Relaxed structures from a DFT study of an N vacancy near the interface of SiO2 on GaN(1-100)

They can include metastable forms and reference structures, such as a clean host or a free molecule. Learned potentials proposed many of the starting structures, and made any amorphous part.

A periodic cell (Ga160H8N159O140Si70, charge +2, net moment 1 μB), relaxed in HSE06:
537
Lattice="12.7344 10.3688 0 -12.7344 10.3688 0 -0.7418 0.9081 25.2844" pbc="T T T"
N -1.838 4.701 0.42
N -1.838 15.069 0.429
Ga -1.829 2.726 0.595
N 4.576 4.832 0.642
Ga 1.394 8.044 0.603
N -1.882 9.888 0.65
N -11.273 10.034 0.607
N 1.462 10.034 0.607
Ga -1.829 13.096 0.599
N 4.574 15.198 0.635
Ga 1.394 18.412 0.604
Ga 1.405 2.792 0.69
N -5.02 4.608 0.702
N 1.398 4.745 0.679
Ga -1.801 7.934 0.652
Ga -4.997 8.013 0.699
Ga 7.738 8.016 0.704
N 10.852 9.887 0.652
Ga 1.405 13.162 0.692
N -5.017 14.981 0.715
N 1.397 15.114 0.676
Ga -1.8 18.302 0.655
Ga -8.183 8.049 0.797
Ga 4.55 8.052 0.805
N -8.114 10.005 0.832
N 4.62 10.007 0.836
Ga -8.14 13.244 0.806
Ga 4.592 13.243 0.807
N -5.037 9.981 0.912
N 7.696 9.983 0.914
Ga -5.002 13.064 0.942
Ga 7.73 13.063 0.942
Ga -0.215 0.237 1.496
Ga -3.395 5.361 1.541
Ga -0.252 5.424 1.47
Ga -0.215 10.606 1.497
Ga -0.25 15.793 1.472
N -0.223 2.188 1.579
Ga -6.564 5.422 1.649
Ga 2.97 5.479 1.597
N -3.389 7.31 1.629
N -0.183 7.376 1.591
N -0.223 12.556 1.58
Ga -3.392 15.732 1.551
Ga 2.97 15.847 1.593
N -3.389 17.68 1.633
N -0.182 17.746 1.593
Ga 6.171 5.424 1.658
N -6.577 7.365 1.688
N 2.918 7.419 1.678
N 6.157 7.367 1.694
Ga -9.748 10.647 1.691
Ga -3.387 10.579 1.722
Ga 2.985 10.648 1.693
Ga 9.347 10.58 1.723
N -3.331 12.524 1.73
N 9.404 12.524 1.727
N -9.752 12.599 1.69
N 2.981 12.598 1.691
N 2.921 17.788 1.674
Ga -6.588 10.633 1.836
Ga 6.145 10.634 1.839
N -6.621 12.572 1.838
N 6.113 12.572 1.839
Ga -0.224 2.824 3.413
N -3.385 4.776 3.422
N -0.228 4.787 3.357
N 2.972 4.81 3.445
Ga -0.201 8.008 3.422
N -0.206 9.972 3.381
Ga -0.223 13.193 3.415
N -3.386 15.145 3.428
N -0.228 15.157 3.355
N 2.973 15.18 3.439
Ga -0.201 18.377 3.423
N -0.206 20.343 3.381
Ga -3.364 2.823 3.517
Ga 2.968 2.853 3.502
Ga -9.791 8.024 3.498
Ga -6.576 7.998 3.52
Ga -3.383 7.971 3.462
Ga 2.941 8.026 3.502
Ga 6.157 8 3.525
Ga 9.352 7.972 3.465
N -3.381 9.929 3.529
N 9.351 9.931 3.53
N -9.768 9.983 3.505
N 2.965 9.982 3.506
Ga -3.361 13.191 3.519
Ga 2.967 13.224 3.504
N -6.582 15.17 3.505
N 6.154 15.171 3.497
N -6.585 9.949 3.614
N 6.147 9.949 3.617
Ga -6.583 13.22 3.606
Ga 6.148 13.222 3.607
Ga -1.789 5.422 4.342
Ga 1.353 5.43 4.338
Ga -1.786 15.791 4.343
Ga 1.354 15.8 4.337
N -1.773 2.183 4.412
N 1.357 2.208 4.384
Ga -4.966 5.424 4.386
Ga 4.548 5.444 4.402
N -8.194 7.39 4.428
N -4.97 7.368 4.422
N -1.775 7.37 4.394
N 1.356 7.38 4.421
N 4.538 7.388 4.433
N 7.763 7.368 4.426
Ga -11.381 10.619 4.367
Ga -4.963 10.597 4.449
Ga -1.771 10.594 4.378
Ga 1.352 10.621 4.37
Ga 10.962 10.594 4.377
N -1.772 12.551 4.415
N 1.357 12.577 4.385
Ga -4.965 15.793 4.391
Ga 4.548 15.813 4.398
N -1.776 17.741 4.392
N 1.358 17.752 4.417
Ga -8.193 10.616 4.455
Ga 4.538 10.619 4.457
Ga 7.769 10.599 4.451
N -8.197 12.572 4.462
N -4.958 12.558 4.452
N 4.537 12.573 4.464
N 7.775 12.558 4.452
Ga -1.799 2.832 6.228
Ga 1.363 2.837 6.211
N -4.973 4.791 6.235
N -1.796 4.79 6.21
N 1.366 4.794 6.207
Ga -1.78 8.015 6.228
Ga 1.371 8.024 6.247
N -11.365 9.98 6.219
N -1.782 9.967 6.229
N 1.368 9.977 6.22
N 10.95 9.969 6.229
Ga -1.791 13.204 6.233
Ga 1.363 13.211 6.216
N -4.975 15.16 6.242
N -1.794 15.161 6.202
N 1.366 15.168 6.196
N 4.559 15.171 6.243
Ga -1.779 18.382 6.227
Ga 1.372 18.391 6.245
N 4.558 4.798 6.253
Ga -8.187 8.021 6.262
Ga -4.976 8.015 6.251
Ga 4.546 8.024 6.265
Ga 7.759 8.016 6.254
N -8.187 9.973 6.28
N -4.974 9.966 6.28
N 4.543 9.972 6.281
N 7.757 9.967 6.282
Ga -8.177 13.212 6.268
Ga -4.963 13.205 6.265
Ga 4.551 13.217 6.272
Ga 7.764 13.205 6.267
Ga -6.571 5.434 7.147
Ga -3.383 5.429 7.146
Ga -0.218 5.434 7.136
Ga 2.955 5.438 7.131
Ga -3.372 15.799 7.144
Ga -0.214 15.803 7.142
Ga 2.952 15.809 7.135
N -0.217 2.197 7.154
N -6.585 7.386 7.171
N -3.369 7.38 7.159
N -0.198 7.381 7.213
N 2.95 7.385 7.215
N 6.146 7.383 7.173
Ga -9.785 10.611 7.156
Ga -6.58 10.611 7.158
Ga -3.37 10.613 7.153
Ga -0.205 10.615 7.154
Ga 2.947 10.619 7.159
Ga 6.148 10.616 7.159
Ga 9.361 10.611 7.153
N -9.783 12.57 7.151
N -6.57 12.571 7.167
N -3.377 12.568 7.186
N -0.214 12.568 7.16
N 2.95 12.572 7.152
N 6.161 12.573 7.17
N 9.357 12.569 7.186
Ga -6.569 15.804 7.151
N -3.368 17.751 7.158
N -0.199 17.758 7.206
N 2.953 17.764 7.207
Ga -0.207 20.976 7.151
Ga -0.242 2.836 8.959
N -3.384 4.795 9
N -0.216 4.796 9.017
N 2.957 4.792 9.002
Ga -6.588 8.024 9.001
Ga -3.371 8.031 8.978
Ga -0.191 8.034 9.049
Ga 6.149 8.03 8.999
N -9.774 9.983 9.001
N -6.586 9.976 8.991
N -3.38 9.985 8.995
N -0.202 9.973 8.997
N 2.952 9.975 8.997
N 6.14 9.976 8.99
N 9.352 9.985 8.995
Ga -9.761 13.201 8.956
Ga -6.555 13.217 8.98
Ga -3.385 13.216 9.014
Ga -0.221 13.221 8.976
Ga 2.96 13.22 8.966
Ga 6.16 13.221 8.99
Ga 9.332 13.212 9.013
N -6.571 15.171 9.011
N -3.374 15.166 8.991
N -0.218 15.179 8.993
N 2.955 15.18 8.976
N 6.17 15.175 8.997
Ga -3.362 18.398 8.979
Ga -0.184 18.391 9.05
N -0.204 20.347 8.999
Ga 2.961 8.039 9.053
Ga 2.959 18.399 9.053
N 1.364 2.19 9.844
Ga 1.374 5.482 9.838
N -1.801 2.213 9.943
Ga -4.972 5.421 9.934
Ga -1.821 5.437 9.933
Ga 4.562 5.457 9.879
N -4.968 7.375 9.869
N 7.766 7.376 9.86
Ga -11.354 10.567 9.93
Ga -8.175 10.593 9.905
Ga -4.993 10.637 9.874
Ga -1.788 10.63 9.903
Ga 1.38 10.602 9.933
Ga 4.547 10.608 9.907
Ga 7.733 10.639 9.871
Ga 10.941 10.615 9.906
N -8.16 12.562 9.868
N -1.798 12.586 9.94
N 1.37 12.562 9.864
N 4.563 12.566 9.872
Ga -4.95 15.795 9.915
Ga -1.801 15.798 9.947
Ga 1.371 15.84 9.906
Ga 4.558 15.823 9.875
N -8.182 7.41 9.987
N -1.784 7.382 9.951
N 4.548 7.393 9.986
N -4.992 12.594 9.958
N 7.738 12.595 9.955
N -1.783 17.755 9.955
N 1.401 7.383 10.098
N 1.4 17.793 10.086
Ga 1.333 2.796 11.599
Ga -4.967 8.056 11.648
Ga 7.785 8.063 11.636
Ga -8.122 13.221 11.64
Ga 1.377 13.262 11.636
O 1.363 4.824 11.736
N 4.561 4.803 11.724
N -8.195 9.989 11.748
N -5.015 10.007 11.682
N -1.787 9.981 11.725
N 4.523 9.963 11.731
N 7.717 10.002 11.675
N 10.951 9.98 11.732
Ga 4.548 13.231 11.668
N 1.361 15.226 11.718
N 4.56 15.19 11.682
Ga -1.824 2.86 11.761
N -4.952 4.791 11.802
N -1.835 4.809 11.792
Ga -8.152 8.032 11.847
Ga -1.801 8.047 11.756
Ga 4.585 8.04 11.831
N 1.388 9.941 11.759
N -11.339 9.969 11.79
Ga -4.997 13.23 11.805
Ga -1.785 13.24 11.772
Ga 7.699 13.214 11.813
N -4.926 15.168 11.772
N -1.823 15.187 11.802
Ga -1.776 18.389 11.774
Ga 1.402 8.036 12
Ga 1.409 18.386 12.014
N 2.945 12.609 12.52
N -9.785 12.663 12.47
N -0.163 2.198 12.634
N -6.483 7.352 12.618
N 6.253 7.369 12.6
Ga -3.405 10.609 12.596
Ga 9.315 10.6 12.592
N -3.392 12.541 12.644
N -0.161 12.536 12.606
N 9.333 12.536 12.643
Ga -6.527 15.806 12.62
Ga 3.038 5.367 12.743
N -3.414 7.443 12.652
Ga -9.756 10.59 12.726
Ga -6.582 10.568 12.691
Ga -0.2 10.574 12.688
Ga 2.959 10.636 12.724
Ga 6.127 10.56 12.669
N 6.084 12.52 12.725
Ga 2.982 15.797 12.653
Ga 6.138 15.758 12.661
N -3.413 17.814 12.65
Ga -0.218 20.921 12.711
Ga -3.425 5.466 12.818
Ga -0.341 5.457 12.771
N -6.647 12.554 12.768
Ga -3.375 15.831 12.817
Ga -0.211 15.757 12.753
N -0.246 7.356 12.885
N -0.243 17.721 12.91
N 3.084 7.295 13.111
N 3.102 17.768 13.101
H -3.35 12.818 13.624
H 9.356 12.809 13.626
Si -9.855 13.269 14.05
O 2.879 14.832 14.148
Si 0.02 2.859 14.239
O -0.085 4.449 14.227
O -6.638 9.554 14.202
O 6.069 9.551 14.191
O -3.578 9.797 14.187
O 9.16 9.799 14.188
H 2.892 10.268 14.199
Si 0.033 13.146 14.242
Si 2.885 13.249 14.162
O -0.191 14.725 14.248
O 5.995 14.779 14.183
O -6.578 14.882 14.175
Si -6.361 7.982 14.265
Si 6.375 7.989 14.255
Si -3.516 8.206 14.258
O -0.207 9.63 14.255
H -9.775 10.55 14.259
Si 5.747 13.212 14.336
Si -6.913 13.344 14.337
Si -3.516 18.575 14.256
O -0.214 20.01 14.286
Si -0.58 8.106 14.511
Si -0.582 18.466 14.522
O -3.172 5.052 14.579
O -3.268 15.427 14.59
O 1.537 2.549 14.802
O 1.501 12.683 14.777
O 4.26 12.736 14.815
O -8.496 13.213 14.817
O -7.527 7.098 14.948
O 5.222 7.076 14.928
Si 3.637 7.418 14.882
O -4.9 7.615 14.887
O 7.828 7.627 14.883
O -2.12 7.787 14.931
Si 3.63 17.864 14.889
O -2.128 18.155 14.936
O -1.093 12.302 15.03
O -1.047 2.013 15.07
O 6.637 12.504 15.445
O -6.222 12.549 15.517
O 0.185 7.365 15.71
O 3.605 8.832 15.674
O -9.066 8.939 15.667
O 2.914 6.25 15.755
O 2.841 16.826 15.826
O 0.163 17.766 15.754
Si -3.341 4.728 16.153
Si -3.382 15.076 16.157
O -4.786 4.092 16.408
O -4.847 14.483 16.46
Si -1.332 2.334 16.638
O -2.266 3.617 16.632
Si -1.386 12.647 16.58
O -2.357 13.904 16.578
Si 7.288 13.065 16.807
Si -5.501 13.089 16.869
O 8.261 11.84 17.119
O -4.534 11.854 17.146
O -3.188 5.896 17.249
O 0.09 2.689 17.294
Si 0.109 7.519 17.343
Si 3.872 9.08 17.283
Si -8.855 9.166 17.286
O -2.007 11.376 17.349
O 0.014 13.038 17.26
O -3.157 16.221 17.267
Si 2.797 6.288 17.415
O 10.782 11.428 17.388
Si 0.086 17.943 17.38
Si 2.778 16.777 17.459
O 0.407 9.086 17.576
O 2.786 10.219 17.646
O -9.97 10.286 17.646
O 0.38 19.517 17.6
O 1.253 6.482 17.832
O 3.626 7.59 17.89
O -9.108 7.702 17.937
O 1.239 16.943 17.917
O 5.265 9.538 17.982
O -7.469 9.636 17.998
O 3.41 4.975 18.105
O -1.234 7.202 18.144
O -6.412 13.392 18.145
O 6.365 13.383 18.073
O 3.409 15.458 18.128
Si 9.367 11.442 18.184
Si -3.393 11.456 18.182
O -1.268 17.628 18.168
Si 1.434 9.921 18.486
Si -11.306 9.957 18.507
Si -2.626 6.533 18.621
Si -2.629 16.896 18.633
O 9.052 10.013 18.779
O -3.733 10.052 18.815
Si 0.448 12.82 18.799
Si 0.443 2.466 18.859
O 0.799 11.27 19.048
O -3.764 7.544 19.133
O -11.938 11.292 19.112
O 1.696 13.744 19.061
O -3.798 17.88 19.142
O 1.662 3.402 19.199
O -3.281 12.63 19.289
O 9.411 12.598 19.314
Si 3.11 14.396 19.324
Si 3.118 3.986 19.37
O 4.211 13.235 19.394
Si 5.785 12.946 19.51
O -8.558 13.156 19.455
Si -7.104 9.846 19.596
Si 5.626 9.842 19.567
Si -6.971 12.925 19.581
O 1.857 8.931 19.664
O 6.052 11.384 19.74
O 1.86 19.328 19.672
O -0.8 2.926 19.752
Si -4.186 8.914 19.847
Si 8.557 8.907 19.832
O -6.652 11.377 19.826
O -0.741 13.279 19.766
O -2.314 5.6 19.927
O -2.297 15.974 19.943
O -5.804 8.963 20.032
O 6.942 8.995 20.024
Si -2.155 2.391 20.427
Si -2.115 12.76 20.412
O -8.425 9.59 20.515
O 4.304 9.603 20.492
O 3.134 4.732 20.784
Si -9.804 8.78 20.849
Si 2.932 8.79 20.845
O 6.452 13.741 20.758
O -6.324 13.75 20.815
O 3.059 15.082 20.776
O -1.854 11.272 20.942
O 3.39 7.273 20.966
O 10.879 11.285 20.966
O 3.369 17.624 20.955
O -4.577 5.34 21.154
O 5.506 5.797 21.236
O -3.323 9.107 21.218
O 9.418 9.108 21.204
O -4.554 15.675 21.172
O 5.458 16.112 21.216
Si -2.98 5.084 21.323
Si -2.953 15.44 21.334
O -2.659 3.501 21.474
Si 3.914 5.896 21.543
O -2.614 13.86 21.473
Si 6.702 15.128 21.549
Si 3.868 16.235 21.531
Si -6.02 15.139 21.578
O -0.68 8.997 21.778
Si -2.029 9.915 21.794
O -0.679 19.365 21.777
Si -2.028 20.282 21.797
O -10.678 9.173 22.135
O 2.054 9.188 22.127
O -2.395 5.762 22.708
O -2.384 16.119 22.724
Si 0.579 9.306 22.788
Si 0.58 19.669 22.79
O 3.508 5.776 23.116
O -12.425 10.883 23.122
O 0.309 10.887 23.122
O 3.48 16.133 23.111
O 6.726 15.04 23.172
O -6.011 15.054 23.199
O -2.213 10.432 23.306
O 10.518 10.417 23.313
O -4.525 11.038 23.838
O 8.209 11.039 23.839
O -7.309 11.066 23.898
O 5.425 11.064 23.9
O -10.108 11.258 23.856
O 2.626 11.257 23.859
O -4.461 6.61 23.961
O -4.454 16.986 23.969
Si -2.856 6.463 24.105
O -7.108 6.8 24.125
O 0.561 8.443 24.148
Si -2.85 16.829 24.114
O 5.635 6.822 24.151
O 0.558 18.808 24.151
Si -5.829 5.85 24.253
Si -2.993 11.404 24.29
Si 9.742 11.399 24.292
Si -11.64 11.659 24.267
Si 1.095 11.661 24.268
Si -5.824 16.235 24.273
O -2.645 2.592 24.373
O 0.79 2.852 24.375
Si 4.045 6.613 24.378
O -2.286 7.917 24.378
O -2.65 12.966 24.375
O 0.79 13.222 24.377
Si 4.037 16.972 24.365
O -2.277 18.282 24.384
O -9.258 8.081 24.523
O 3.473 8.087 24.53
H -5.704 8.722 24.47
H 7.039 8.731 24.474
Si -8.705 11.667 24.508
Si 4.029 11.666 24.51
Si -5.877 11.532 24.552
Si 6.857 11.532 24.554
O -8.66 13.258 24.553
O 4.076 13.257 24.554
O -5.789 13.102 24.671
O 6.944 13.103 24.67
H 0.689 5.987 24.997
H 0.686 16.355 24.995
